DFT results

crystal & system & theory & remark & result \\
\hline
reaction cyclo[C(CHCH3)CHCHCHCHCH]* → cyclo[C(CHCH2)CHCHCHCHCH]* + H* on Ru(0001) precovered with 2.0 CN per nm² & 1.02 nm² of surface per periodic cell & harmonic transition-state theory on rev-vdW-DF2 & this method missed its lab check on clean surfaces' barriers & log10(k$_f$/s⁻¹) at 200 °C 6.7; log10(k$_f$/s⁻¹) at 300 °C 7.8; log10(k$_f$/s⁻¹) at 400 °C 8.6; 300 °C reverse rate constant per site at unit coverages, log10(k/s⁻¹) 3.9 \\
amorphous SiO$_2$ surface with 4.1 OH groups per nm² & band of the O-H stretch of OH bonded to Hf and Si (one mode per cell) at the reacting site before the step O-H* + (O)2HfCl2* → (O)3HfCl* + HCl (earlier: HfCl4 binds at O-H and loses Cl as HCl, then the grafted group loses Cl as HCl to another O-H), cell covering 1.5 square nanometres & DFT (PBEsol) & such values missed their lab check in r2SCAN+rVV10; one small patch, and a learned potential made the glass & harmonic frequency 3455 1/cm \\
gaseous NbFCl4⁺ & doublet, cation of: tetrachlorofluoroniobium & ωB97X-D3(BJ) & - & minimum Hirshfeld spin population on any Cl atom 0.00; maximum Hirshfeld spin population on a single Cl atom 0.50 \\
In$_2$O$_3$ (amorphous) & O atom (bonded to 4 In; 3.02 Å from the defect) at an O vacancy holding one H (charge +1; as H on metal; the missing O was bonded to 3 In; nearest metals In at 1.9 Å, In at 2.0 Å, In at 2.9 Å, In at 3.6 Å and In at 3.7 Å) & DFT (r2SCAN) & not checked against measurements; a learned potential made the glass; without the cell's charged background, about 0.2 eV higher per unit of positive charge; with the core hole its sign may differ & initial-state ΔBE(O 1s) vs. the O mean in the defect-free film 0.01 eV; initial-state contribution to the O 1s binding energy shift, referenced to the same atom with no defect present 0.04 eV \\